DFT results

[DFT-r2SCAN] low-density non-crystalline InGaZnO₄ (mass density 4.75 g/cm³), O atom (bonded to 1 In and 2 Ga; 2.00 Å from the defect) at interstitial H (charge +1; as a hydroxyl; nearest metals In at 2.8 Å, In at 2.8 Å, Ga at 2.8 Å, In at 2.9 Å and Ga at 2.9 Å) (remark: not checked against measurements; a learned potential made the glass; without the cell's charged background, about 0.2 eV higher per unit of positive charge; with the core hole its sign may differ): initial-state O 1s binding-energy shift (relative to its element's mean in the defect-free film) = 0.80 eV, initial-state O 1s binding-energy shift (relative to the same atom without the defect) = 0.35 eV